Calculated properties

When migration of Zn atoms along the symmetric Σ7 [1̄11] tilt grain boundary on the (321) plane in fcc Rh is calculated with RPBE (remark: the same calculation in r2SCAN missed its lab check), the E_m(Zn_Rh–V_Rh) along [1̄11] is 0.93 eV, the E_m(Zn_Rh–V_Rh) along [14̄5] is 0.93 eV and the migration energy of the Zn interstitial or interstitialcy along [1̄11] is 1.37 eV.